First-principles data

- K3TlLa4Se8 in R-3m: r2SCAN+rVV10 volume per atom 32 Å3/atom
- LuMg₂O₂(BO₃) in Pbam: HSE calculated VBM–CBM gap 6.2 eV